DFT results

Sn in place of one Mo atom 4.4 Å below the Mo(110) surface | rev-vdW-DF2 | height of Sn above the clean surface's top atoms -4.37 Å | displacement of Sn from the lattice site 0.00 Å | distance from Sn to the nearest Mo 2.80 Å | Bader charge of Sn -0.14 e | largest displacement of a host atom 0.09 Å
one Sn atom in W(110) (substitutional site, top surface layer) | rev-vdW-DF2 | height of Sn above the clean surface's top atoms 0.64 Å | displacement of Sn from the lattice site 0.64 Å | distance from Sn to the nearest W 2.88 Å | Bader charge of Sn -0.12 e | largest displacement of a host atom 0.07 Å
substitutional Sn at a lattice site 0.8 Å below the stepped Ru(10-15) surface | rev-vdW-DF2 | height of Sn above the clean surface's top atoms -0.16 Å | displacement of Sn from the lattice site 0.67 Å | distance from Sn to the nearest Ru 2.77 Å | Bader charge of Sn 0.40 e | largest displacement of a host atom 0.07 Å